Calculated properties

With transition-state theory on optB88-vdW//r²SCAN+rVV10, we obtain for the reaction [C2H3O2]* + HfCpCl3 → Cl* + [C2H3O2]Hf(C5H5)Cl2* (HfCpCl3 = trichloro(cyclopentadienyl)hafnium) at a full inhibitor layer of acetic acid (bound by AcOH + OH* → C2H3O2* + H2O; 6.7 per nm²), less one molecule per cell, on amorphous HfO2 with 6.7×10¹⁴ OH/cm² (1.19 nm² cell, gas at 10 Pa) (remark: not checked against measurements; an unconfirmed saddle; one patch of a glass that a learned potential made; other bonds change too; the product can fall back, so it assumes a further step that takes 1 s; with estimated vibrations) a log₁₀ of the net reaction rate per surface site (s⁻¹) at 150 °C, side reactions ignored of -10.7, a log₁₀ of the net reaction rate per surface site (s⁻¹) at 250 °C, side reactions ignored of -11.1 and a log₁₀ of the net reaction rate per surface site (s⁻¹) at 350 °C, side reactions ignored of -11.7. With transition-state theory on ωB97M-V//r²SCAN+rVV10, we obtain for the reaction Ru(EtCp)* + H2 → RuH(EtCp)* + H* (with that H on an atom that held the fragment) on β-Si3N4(0001) with 6.0 OH and 6.0 NH per nm², carrying the product of O-H* + Ru(EtCp)(NC4H4) → O-Ru(EtCp)* + pyrrole (1.50 nm² cell, gas at 10 Pa) (remark: not checked against measurements; the product can fall back, so it assumes a further step that takes 1 s; the slab has a lower form) a log₁₀ of the net reaction rate per surface site (s⁻¹) at 150 °C, side reactions ignored of -10.0, a log₁₀ of the net reaction rate per surface site (s⁻¹) at 250 °C, side reactions ignored of -10.2, a log₁₀ of the net reaction rate per surface site (s⁻¹) at 350 °C, side reactions ignored of -10.4 and a log₁₀ of the net reaction rate per surface site (s⁻¹) at 450 °C, side reactions ignored of -10.5. Calculations on the reaction HfCl4 → HfCl3* + Cl* at a full inhibitor layer of octylphosphonic acid (bound by OctPO3H2 → PC8H18O3* + ½ H2; 5.7 per nm²) on bare Ru(0001) surface (1.57 nm² cell, gas at 10 Pa) with transition-state theory on optB88-vdW//r²SCAN+rVV10 (remark: not checked against measurements; from a constrained structure, not a true saddle; includes a rearrangement of the surface; the final products' energy is unknown; with estimated vibrations) yield a log₁₀ of the net reaction rate per surface site (s⁻¹) at 150 °C, side reactions ignored of -41.9, a log₁₀ of the net reaction rate per surface site (s⁻¹) at 250 °C, side reactions ignored of -34.0 and a log₁₀ of the net reaction rate per surface site (s⁻¹) at 350 °C, side reactions ignored of -28.6. With transition-state theory on r²SCAN+rVV10, we obtain for the reaction [C3H2N2]H* + Hf(NMe2)4 → [C3H2N2]Hf(NMe2)3* + HNMe2 (Hf(NMe2)4 = tetrakis(dimethylamido)hafnium) at a full inhibitor layer of imidazole (bound by imidazole → C3H3N2* + ½ H2; 6.1 per nm²), less one molecule per cell, on bare W(110) surface (1.48 nm² cell, gas at 10 Pa) (remark: not checked against measurements; with estimated vibrations) a log₁₀ of the net reaction rate per surface site (s⁻¹) at 150 °C, side reactions ignored of -7.2, a log₁₀ of the net reaction rate per surface site (s⁻¹) at 250 °C, side reactions ignored of -7.1 and a log₁₀ of the net reaction rate per surface site (s⁻¹) at 350 °C, side reactions ignored of -7.0. With transition-state theory on rev-vdW-DF2//r²SCAN+rVV10, we obtain for the reaction C8H18O3P* + H2 → OctPO3H2 + H* at a full inhibitor layer of octylphosphonic acid (bound by OctPO3H2 → PC8H18O3* + ½ H2; 5.0 per nm²) on bare TiN(100) (1.78 nm² cell, gas at 10 Pa) (remark: r2SCAN+rVV10 missed its lab check on layers' densities and losses; the saddle may be that of another motion) a log₁₀ of the net reaction rate per surface site (s⁻¹) at 150 °C, side reactions ignored of -36.9, a log₁₀ of the net reaction rate per surface site (s⁻¹) at 250 °C, side reactions ignored of -27.4, a log₁₀ of the net reaction rate per surface site (s⁻¹) at 350 °C, side reactions ignored of -21.0 and a log₁₀ of the net reaction rate per surface site (s⁻¹) at 450 °C, side reactions ignored of -16.4. Calculations on the reaction Cl* + RuO4 → RuO4Cl* (bound by one of its O in the place of that Cl) on α-cristobalite SiO2(101) slab terminated with chlorine at 4.9 atoms/nm² (1.63 nm² cell, gas at 10 Pa) with transition-state theory on rev-vdW-DF2//r²SCAN+rVV10 (remark: this method missed its lab check on sticking probabilities; the product can fall back, so it assumes a further step that takes 1 s) yield a log₁₀ of the net reaction rate per surface site (s⁻¹) at 150 °C, side reactions ignored of -16.9, a log₁₀ of the net reaction rate per surface site (s⁻¹) at 250 °C, side reactions ignored of -16.0, a log₁₀ of the net reaction rate per surface site (s⁻¹) at 350 °C, side reactions ignored of -15.4 and a log₁₀ of the net reaction rate per surface site (s⁻¹) at 450 °C, side reactions ignored of -14.9. With transition-state theory on ωB97M-V//r²SCAN+rVV10, we obtain for the reaction GeCl4 → GeCl3* + Cl* (with one of the surface's OH pulled off it and onto the Ge, so that the unit has no bond to the surface) on amorphous Al2O3 with 7.2×10¹⁴ OH/cm² (1.11 nm² cell, gas at 10 Pa) (remark: r2SCAN+rVV10 missed its lab check on sticking probabilities; a lower path may exist; a product has no bond to the surface, and might desorb; includes a surface proton's move; one patch of a glass that a learned potential made; the product can fall back, so it assumes a further step that takes 1 s; the saddle may be that of another motion; the slab has a lower form; with estimated vibrations) a log₁₀ of the net reaction rate per surface site (s⁻¹) at 150 °C, side reactions ignored of -1.3, a log₁₀ of the net reaction rate per surface site (s⁻¹) at 250 °C, side reactions ignored of -3.3, a log₁₀ of the net reaction rate per surface site (s⁻¹) at 350 °C, side reactions ignored of -5.0 and a log₁₀ of the net reaction rate per surface site (s⁻¹) at 450 °C, side reactions ignored of -6.2. With transition-state theory on rev-vdW-DF2//r²SCAN+rVV10, we obtain for the reaction Mo(CO)6 → Mo(CO)5* + CO* at a full inhibitor layer of N,N-dimethylaniline (bound by PhNMe2 → C8H10N* + ½ H2; 2.0 per nm²) on bare Mo(110) surface (1.54 nm² cell, gas at 10 Pa) (remark: not checked against measurements; from a constrained structure, not a true saddle; other bonds change too; with estimated vibrations) a log₁₀ of the net reaction rate per surface site (s⁻¹) at 150 °C, side reactions ignored of -3.1, a log₁₀ of the net reaction rate per surface site (s⁻¹) at 250 °C, side reactions ignored of -3.2 and a log₁₀ of the net reaction rate per surface site (s⁻¹) at 350 °C, side reactions ignored of -3.2. With transition-state theory on r²SCAN+rVV10, we obtain for the reaction HfCl4 → HfCl3* + Cl* at a full inhibitor layer of aniline (bound by aniline + OH* → C6H6N* + H2O; 3.3 per nm²), less one molecule per cell, on hexagonal-phase La2O3(0001) hydroxylated to 10.0 OH groups/nm² (1.20 nm² cell, gas at 10 Pa) (remark: not checked against measurements; from a constrained structure, not a true saddle; other bonds change too; the inhibitors move aside, over an unknown barrier; the slab has a lower form; the surface has many forms, and lower ones may exist; with estimated vibrations) a log₁₀ of the net reaction rate per surface site (s⁻¹) at 150 °C, side reactions ignored of 4.2, a log₁₀ of the net reaction rate per surface site (s⁻¹) at 250 °C, side reactions ignored of 4.1 and a log₁₀ of the net reaction rate per surface site (s⁻¹) at 350 °C, side reactions ignored of 3.7. With transition-state theory on r²SCAN+rVV10, we obtain for the reaction C5H14NSi* → CH2* + C4H12NSi* at a full inhibitor layer of (dimethylamino)trimethylsilane (bound by SiMe3(NMe2) → SiC5H14N* + ½ H2; 2.0 per nm²) on bare Cu(100) surface (1.01 nm² cell) (remark: this method missed its lab check on layers' densities and losses; an unconfirmed saddle; faster ways of decomposing weren't searched; the product can fall back, so it assumes a further step that takes 1 s; the products may lie far above their lowest places; with estimated vibrations) a log₁₀ of the net reaction rate per surface site (s⁻¹) at 150 °C, side reactions ignored of -11.1, a log₁₀ of the net reaction rate per surface site (s⁻¹) at 250 °C, side reactions ignored of -9.0, a log₁₀ of the net reaction rate per surface site (s⁻¹) at 350 °C, side reactions ignored of -7.5 and a log₁₀ of the net reaction rate per surface site (s⁻¹) at 450 °C, side reactions ignored of -6.5. Calculations on the reaction Ru(chd)(CO)2* + H2 → Ru(chd)(CO)2(H2) (which leaves the surface) on amorphous MoO3 with 4.1 OH per nm² (a model of molybdenum's native oxide), carrying the product of Ru(chd)(CO)3 → Ru(chd)(CO)2* + CO (1.46 nm² cell, gas at 10 Pa) with transition-state theory on rev-vdW-DF2//r²SCAN+rVV10 (remark: not checked against measurements; a spin crossing wasn't calculated; its electronic state is in doubt; no saddle was found; one patch of a glass that a learned potential made; the barrier from the intact adsorbed state is unknown; the precursor's own reaction is doubtful) yield a log₁₀ of the net reaction rate per surface site (s⁻¹) at 150 °C, side reactions ignored of -6.0, a log₁₀ of the net reaction rate per surface site (s⁻¹) at 250 °C, side reactions ignored of -3.3, a log₁₀ of the net reaction rate per surface site (s⁻¹) at 350 °C, side reactions ignored of -1.5 and a log₁₀ of the net reaction rate per surface site (s⁻¹) at 450 °C, side reactions ignored of -0.3. Calculations on the reaction Hf(NMe2)4 → C8H23HfN4* + H* (by C-H scission; Hf(NMe2)4 = tetrakis(dimethylamido)hafnium) at a full inhibitor layer of butanethiol (bound by BuSH → C4H9S* + H*; 5.1 per nm²), less one molecule per cell, on bare C54-phase TiSi2(001) (1.57 nm² cell, gas at 10 Pa) with transition-state theory on rev-vdW-DF2//r²SCAN+rVV10 (remark: not checked against measurements; a product has no bond to the surface, and might desorb; an unconfirmed saddle; assumes that the H is carried off; the slab has a lower form; with estimated vibrations) yield a log₁₀ of the net reaction rate per surface site (s⁻¹) at 150 °C, side reactions ignored of -25.6, a log₁₀ of the net reaction rate per surface site (s⁻¹) at 250 °C, side reactions ignored of -22.1 and a log₁₀ of the net reaction rate per surface site (s⁻¹) at 350 °C, side reactions ignored of -19.7.